DFT results

[HSE] S-decorated O vacancy near the interface of amorphous Al2O3 on amorphous InGaZnO4, 2.0 Å into the amorphous Al2O3 from interface 1 (remark: one site in one model; this method missed its lab check): isotropic S-33 hyperfine coupling constant of the atom with the largest spin density, charge state +1 = 35.0 MHz
[HSE] V_O+SH near the interface of amorphous HfO2 on amorphous In2O3, 0.6 Å into the amorphous In2O3 from interface 1 (remark: one site in one model; the passivant doesn't stay bonded at the defect; this method missed its lab check): isotropic S-33 hyperfine coupling constant of the atom with the largest spin density, charge state +2 = 29.6 MHz
[HSE] S-decorated O vacancy near the interface of amorphous SiO2 on amorphous InGaZnO4, 0.8 Å into the amorphous InGaZnO4 from interface 1 (remark: one site in one model; this method missed its lab check): isotropic S-33 hyperfine coupling constant of the atom with the largest spin density, charge state +3 = 15.5 MHz